crystal; symmetry; case; theory; remark; result
MnPtNi; P3m1, No. 156; -; PBEsol; not the ground state; volume 13.1 Å³ per atom
ordered Mg0.4Cd0.2Zn0.4O; R3m, No. 160; +2.25% biaxial strain in the (10-10) plane; PET-OMAD-S (machine-learned potential); -; "energy difference ΔE with respect to the unstrained lattice 7.048 meV/atom; average in-plane stress (tensile positive) 3.951 GPa"